Simulation summary

formula	space group	method	result
WMoS2Se2	Pm	PBE+D3(BJ)	formation energy -0.8 eV per atom
Al2NP	R3m	PBE+D3(BJ)	bulk elastic modulus 116 GPa